Computed values

[MACE-MPA-0 (machine-learned potential)] Zr3TiO8 (P-43m), +2.4% isotropic strain within the (001) plane: elastic strain energy = 15.12 meV per atom, direction-averaged in-plane stress σ_ip (positive for tension) = 8.701 GPa